HSE06 hybrid DFT run on ZnCuAgSiTe4 [I-4, #82] finished: calculated band gap = 1.6 eV
RPBE run on Ta4Ba5O14(001) slab [Amm2, #38] finished: RPBE adsorption energy of H = -0.42 eV
r2SCAN+rVV10 run on Tl4SiCS6 [P-1, #2] finished: bulk elastic modulus = 21 GPa
DFT (PBEsol) run on Ca2LiGe3 [Fmmm, #69] finished: magnetic moment per atom = 0.0 μB per atom
r2SCAN meta-GGA run on Bi2Ca2O7 [Imma, #74] finished: bulk elastic modulus = 122 GPa
r2SCAN+rVV10 run on Ir2Si3Se3 [R-3, #148] finished: shear elastic modulus = 85 GPa, Young's modulus (Y) = 211 GPa
r2SCAN meta-GGA run on gamma-brass In4Ag9 finished: ρ_calc = 9.71 g/cc, energy above the convex hull of competing phases = 0 meV atom⁻¹, atomisation energy per atom = 2.78 eV per atom, total density of states (TDOS) at EF = 0.16 per eV per atom; vs measured: density = 9.9 g/cm³ (Al4Cu9 type)
r2SCAN meta-GGA run on Mo7CrTlRb7Sb8O48(111) slab [Cm, #8], spin-restricted (remark: may be polar) finished: specific surface energy = 0.8 J m⁻²
r2SCAN+rVV10 run on CeThO4 [P63mc], (0001) surface (remark: may be polar) finished: specific surface energy = 0.7 J m⁻²
HSE06 hybrid DFT run on Sr5Sn2P6 [Pbam] finished: calculated Eg^dir = 1.04 eV, calculated SOC-corrected band gap = 1.01 eV
r2SCAN, against HSE06's band edges run on BaSr2BiBr3 [P4/mmm], interstitial H finished: donor CTL below the CB minimum = 1.41 eV, acceptor ionisation energy (EA − EV) = 0.30 eV, deepest defect level measured from the nearest band edge = 0.30 eV, E_f(H_i⁺, EF = E_VBM) = 1.30 eV
r2SCAN meta-GGA run on BeCd2O3 [Cmc21, #36] finished: ρ_calc = 6.47 g/cc, energy above the convex hull of competing phases = 82 meV atom⁻¹, atomisation energy per atom = 4.16 eV per atom
r2SCAN meta-GGA run on CoLiSi2O6 [C2/c, #15] finished: formation energy per atom = -2.5 eV per atom
vdW-DF3-opt2 run on Ta2S(001) slab [P4/nmm, #129] finished: specific surface energy = 0.3 J m⁻²
r2SCANh run on CuAu-ordered InAgSe2 finished: formation energy per atom = -0.6 eV per atom; vs measured: InAgSe2 (I-42d): formation enthalpy = -241.8 kJ/mol
r2SCAN+rVV10 run on BeHfTe [P63/mmc] finished: V/N = 21 Å3/atom
r2SCAN+rVV10 run on Al5AgS8 [R-3m, #166] finished: shear elastic modulus = 40 GPa, Young's modulus (Y) = 106 GPa
r2SCAN meta-GGA run on Rh2NiScB [P4/mmm, #123] finished: V/N = 13 Å3/atom
r2SCAN meta-GGA run on eta-Fe5Si3 (remark: the magnetic order is undecided) finished: largest local moment = 2.44 μ_B, magnetic polarization J = 0.00 T, absolute value of the spin polarization at EF = 0.00 %, energy gain of the FM state over the most stable alternative spin configuration = -11 meV per magnetic atom; vs measured: ordered moment = 1.55 μB (Mn5Si3 type, for Fe, other of two inequivalent Fe sites), saturation magnetisation = 0.75 T
r2SCAN+rVV10 run on PaF5 [Cmcm, #63] finished: calculated band gap = 4.0 eV
r2SCAN meta-GGA run on Zn8In3Ga5O20 [R3m] finished: calculated band gap = 1.8 eV
r2SCAN+rVV10 run on MnSb10Te7 [P-3m1] finished: exfoliation energy per unit area = 27.7 meV/Å², exfoliation energy per unit area without the van der Waals term = 9.8 meV/Å²
the study of a defect (r2SCAN, against HSE06's band edges) run on In2CuPS2 [I-4m2, #119], H interstitial defect (H(i)) finished: defect formation enthalpy at mid-gap EF under the growth conditions most favourable to the defect = 1.23 eV
r2SCAN meta-GGA run on Ga16Cu2Ni4Co26Fe14TiGe [Pm, #6] finished: bulk elastic modulus = 186 GPa
r2SCAN+rVV10 run on Cd2Hg2TeSe3 [P-4m2, #115] finished: shear elastic modulus = 13 GPa, Young's modulus (Y) = 36 GPa
an optimally tuned hybrid (PBE-based, with a spin-orbit correction) run on In4S3Cl3 [P-31m] finished: calculated Eg^dir − Eg (optimally tuned hybrid) = 0.00 eV
r2SCAN meta-GGA run on TcBaK3Sb3F24(010) slab [Pmm2, #25] (remark: may be polar) finished: specific surface energy = 0.3 J m⁻²
r2SCAN meta-GGA run on VAcO4 [I41/a, #88] finished: ρ_calc = 6.55 g/cc, energy above the convex hull of competing phases = 27 meV atom⁻¹, atomisation energy per atom = 6.53 eV per atom
r2SCAN meta-GGA run on olivine-type Al2BeO4(121) slab finished: E_vac − E_VBM = 7.2 eV
r2SCAN meta-GGA run on Ir2RhRe [Cmcm, #63] finished: calculated band gap = 0.0 eV
r2SCAN+rVV10 run on Mo2Ta7RbN10 [P-6m2, #187] finished: dominant facet family's share of the equilibrium crystal shape (ECS) area = 78 %, elongation of the Wulff shape = 1, Wadell sphericity of the Wulff polyhedron = 0.54, E_form (5 nm NP) = -1.007 eV per atom
r2SCAN+DMFT at 600 K with a fixed double counting, paramagnetic run on MnFeAs [F-43m], double counting: fixed, kelvin: 600 finished: calculated paramagnetic-phase band gap from dynamical mean-field theory = 0.0 eV, largest long-lived local moment of the paramagnet along a single axis from dynamical mean-field theory = 2.77 μ_B, largest DMFT instantaneous on-site magnetic moment (z component) = 3.16 μ_B